First-principles data

PbSn₂Se₂Te (space group P3m1, no. 156), (112̄0) surface plane, thickness t = 4.3 Å
functional: HSE06
E_vac − E_CBM: 3.36 eV

LaTlI, atomically thin sheet
functional: HSE06
E_vac − E_CBM: 3.53 eV

Ca2Ta2O7 (space group C2/m), (110) surface, 16.3 Å film
functional: HSE12+SOC
E_vac − E_CBM: 1.79 eV

Ca₃SeC₃ (space group P6̄m2, no. 187), (112̄0) surface plane, thickness t = 10.1 Å
functional: r²SCAN+D3(BJ)-ATM
E_vac − E_CBM: 2.44 eV